Crystal, Symmetry, System, Theory, Result
InGaAl4Sb6, Pm, "Tl_In, 1 in 4", HISS, computed widest DOS gap near the Fermi level EF 1.510 eV; computed E_LUMO − E_HOMO 1.510 eV
In2SiO5, P-1, "Si_i^0, 32-atom cell", r2SCAN meta-GGA, computed widest DOS gap near the Fermi level EF 1.231 eV; computed E_LUMO − E_HOMO 1.231 eV
La2YPt2, P4/mbm, -, SG4, density of states within about 0.4 eV of the Fermi energy 0.969 states/eV per atom
GaAl5As6, P-4m2, -, HSE06 hybrid DFT, computed widest DOS gap near the Fermi level EF 2.066 eV; computed E_LUMO − E_HOMO 2.066 eV